Zn2GeSiN4 (Pc) ((001) biaxial strain, ε = +1.5%) was studied in PBE+D3, where its mean electron effective mass equals 0.25 electron masses.
Ce2TiO6 (P-3m1) was studied in optB88-vdW (remark: doubtful), where its mean electron effective mass equals 4.06 electron masses.
LaScTa2O8 (Cm) (+2% uniaxial strain along [100]) was studied in BLYP, where its mean electron effective mass equals 1.55 electron masses.
Y5LuTa2O14 (C2/m) (on the lattice of LaY5Ta2O14) was studied in mBJ (remark: doubtful), where its mean electron effective mass equals 1.90 electron masses.
Within TPSS, PbAl2ZrO6 (P4/mmm) is found to have a mean electron effective mass of 0.69 electron masses.
Within AM05, GeBi4Te7 (P-3m1) is found to have a mean electron effective mass of 0.11 electron masses. As measured, it has an electron mass of 0.27 m_e (conductivity mass, strongly degenerate n-type, reflectivity).
LaCuOTe (P4/nmm) was studied in DFT (r2SCAN), where its mean electron effective mass equals 0.44 electron masses.
Ga2BP3 (Imm2) was studied in r2SCAN+D4, where its mean electron effective mass equals 0.33 electron masses.
ScGe2SbSe5 (P3m1) was studied in DFT-LDA (remark: doubtful), where its mean electron effective mass equals 0.57 electron masses.
Within DFT (r2SCAN), SnC (R3m) ((0001) biaxial strain, ε = +1.5%) is found to have a mean electron effective mass of 0.07 electron masses.
Within r2SCAN+rVV10, Ge8SSe4Te3 (Pm) is found to have a mean electron effective mass of 0.26 electron masses.
Within DFT (PBE), NaY2CuS4 (Cmcm) is found to have a mean electron effective mass of 0.79 electron masses.
Within DFT (r2SCAN), Al4PAs3 (P-43m) is found to have a mean electron effective mass of 0.30 electron masses.
Within DFT (r2SCAN), SrAl2B2O7 (R32) is found to have a mean electron effective mass of 0.54 electron masses.
Hf2GeSiO8 (Cmm2) was studied in DFT (PBE), where its mean electron effective mass equals 0.53 electron masses.
Within DFT (PBEsol), Ga5PAs4 (R3m) ((0001) biaxial strain, ε = +1%) is found to have a mean electron effective mass of 0.04 electron masses.
rutile-type MgF2 was studied in DFT (PBE), where its mean electron effective mass equals 0.53 electron masses.
Rb2PbSnI6 (P4/mmm) was studied in DFT (PBE), where its mean electron effective mass equals 0.14 electron masses.
Ba2TiZrO6 (P4/mmm) (external pressure of 4.5 GPa) was studied in DFT-LDA (remark: doubtful), where its mean electron effective mass equals 0.65 electron masses.
Within DFT (PBEsol), corundum-type In2O3 (under uniaxial strain of +3% in the [0001] direction, other dimensions fixed) is found to have a mean electron effective mass of 0.14 electron masses. In experiments on unstrained In2O3 (cubic, Ia-3), the electron mass is 0.3 m_e.
A sheet of Al2SeS (+2% biaxial strain in its plane) was studied in DFT (r2SCAN), where its mean electron effective mass equals 0.48 electron masses.
Within DFT (PBE), GeSi2N4 (Pm) (-1.2% biaxial strain in the (100) plane) is found to have a mean electron effective mass of 0.42 electron masses.
ZrPtS2Se2 (Pm) was studied in DFT (PBE) (remark: doubtful), where its mean electron effective mass equals 0.51 electron masses.
Within DFT (PBEsol), MgTaNbO6 (P-42_1m) ((100) biaxial strain, ε = -3%) is found to have a mean electron effective mass of 1.34 electron masses.
Within DFT (PBEsol), In2Al3As5 (C2) is found to have a mean electron effective mass of 0.07 electron masses.
YGaAlN3 (Cm) (+3% uniaxial strain along [100], other dimensions held) was studied in DFT (PBEsol), where its mean electron effective mass equals 0.70 electron masses.
Hg3SO6 (P3121) (+1.2% biaxial strain in the (0001) plane) was studied in r2SCAN+D3(BJ), where its mean electron effective mass equals 0.31 electron masses.
Within DFT (PBEsol), Sc2SiGeO7 (Cm) is found to have a mean electron effective mass of 2.20 electron masses.
zincblende InP (+1% uniaxial deformation along [111]) was studied in WC, where its mean electron effective mass equals 0.04 electron masses. When unstrained InP (F-43m) is measured, the electron mass is 0.077 m_e (at Γ).
Within DFT (PBEsol), ilmenite CdSnO3 (R-3) (on the lattice of CaSnO3) is found to have a mean electron effective mass of 0.16 electron masses.
Si2CO6 (C222) was studied in DFT (PBEsol), where its mean electron effective mass equals 0.54 electron masses.
Within PBE+D3(BJ), SnCdO2 (P4mm) is found to have a mean electron effective mass of 0.37 electron masses.